Calculated properties

A sheet of W4Se7S was studied in PBE (remark: doubtful: it includes the strain energy of another functional's geometry), where its ΔE_f equals -0.5 eV atom⁻¹.